Ba2CeO4 (Imma) by r2SCAN meta-GGA → formation energy from the elements -3.16 eV/atom
TiBa2S4 (Pnma) by r2SCAN+rVV10 → formation energy from the elements -2.14 eV/atom
V2FeNiLiO8 (P1) by r2SCAN+U → formation energy from the elements -2.09 eV/atom
CaFe3Co2 (P6/mmm) by r2SCAN meta-GGA → formation energy from the elements 0.08 eV/atom
Y2O2Se (P-3m1) by r2SCANh → formation energy from the elements -3.46 eV/atom
Mg3PoS2 (Cmc2_1) by r2SCAN meta-GGA → formation energy from the elements -1.33 eV/atom
Pd7RhSe (Amm2) by DFT (PBE) → formation energy from the elements -0.03 eV/atom
TlInS2 (thallium indium disulfide) (Fd-3m) by r2SCAN+rVV10 → formation energy from the elements -0.64 eV/atom